First-principles data

The N_O defect in vanadium pentoxide (Cmcm) (site 8f at 0 0.25 0.57) was studied in r²SCAN+rVV10 with HSE06 band edges, where its number of unpaired electrons (q = +3) equals 2, its number of unpaired electrons (q = +2) equals 1, its number of unpaired electrons (q = +1) equals 0.00 and its number of unpaired electrons (q = -1) equals 0.00. H vacancy in AgC3N2H6S (P-1) (site 2i at 0.4 0.34 0.5) was studied in r²SCAN+rVV10 with HSE06 band edges (remark: further charges may be stable), where its number of unpaired electrons (q = +1) equals 0.00, its number of unpaired electrons (q = 0) equals 1 and its number of unpaired electrons (q = -1) equals 0.00. Sb vacancy in TlSbP2S6 (P21) was studied in r²SCAN+rVV10 with HSE06 band edges, where its number of unpaired electrons (q = -1) equals 0.00, its number of unpaired electrons (q = -3) equals 0.00 and its number of unpaired electrons (q = -4) equals 1. The Sb_Ge defect in chalcopyrite cadmium germanium phosphide (I-42d) was studied in r²SCAN with HSE06 band edges, where its number of unpaired electrons (q = +1) equals 0.00, its number of unpaired electrons (q = 0) equals 1 and its number of unpaired electrons (q = -1) equals 0.00. The Sn_In defect in YIn3S6 (P21/m) (site 2e at 0.98 0.25 0.7) was studied in r²SCAN with HSE06 band edges, where its number of unpaired electrons (q = +1) equals 0.00, its number of unpaired electrons (q = 0) equals 1 and its number of unpaired electrons (q = -1) equals 0.00. Within r²SCAN+rVV10 with HSE06 band edges, the N_S defect in YSbS3 (P21/m) (site 2e at 0.46 0.25 0.33) is found to have a number of unpaired electrons (q = +2) of 1, a number of unpaired electrons (q = +1) of 0.00 and a number of unpaired electrons (q = -1) of 0.00. The Mg_Y defect in yttrium molybdate (Pba2) (site 4c at 0.19 0.5 0.47) was studied in r²SCAN with HSE06 band edges, where its number of unpaired electrons (q = +1) equals 0.00, its number of unpaired electrons (q = 0) equals 1 and its number of unpaired electrons (q = -1) equals 0.00. Within r²SCAN with HSE06 band edges, Ru on Ti's site in tetragonal BaTiO3 (P4mm) (remark: further charges may be stable; By its imaginary polar vibration the perfect crystal would distort at 0 K, and these numbers are for the undistorted form) is found to have a number of unpaired electrons (q = +4) of 0.00, a number of unpaired electrons (q = +3) of 1, a number of unpaired electrons (q = +2) of 2, a number of unpaired electrons (q = +1) of 3, a number of unpaired electrons (q = 0) of 2 and a number of unpaired electrons (q = -1) of 1.